Computed values

At the hybrid DFT (HSE06) level, the neutral V_Rh defect (site 3 of 3) in triclinic Ir₂Rh₃ (P1̄, no. 2) (30-atom supercell, Rh-rich conditions) (remark: doubtful: it includes the strain energy of another functional's geometry) shows a formation energy of 2.09 eV.

According to DFT (PBEsol), the neutral Ag_Hf defect in tetragonal HfPt₆Ag (P4/mmm, no. 123) (32-site supercell, all Δμ = 0 relative to the elemental phases) has a formation energy of 4.85 eV.

According to PET-OMat-S (machine-learned potential), a neutral Ti vacancy (8-fold site) in Ti5Rh3 (P63/mcm) (32-atom cell, Ti-rich) has a formation energy of 1.17 eV.

At the r2SCAN+SOC level, the neutral V_Cu defect in cubic LiCu₃TiTe₄ (P4̄3m, no. 215) (36-site supercell, all Δμ = 0 relative to the elemental phases) (remark: doubtful: it includes the strain energy of another functional's geometry) shows a formation energy of 0.75 eV.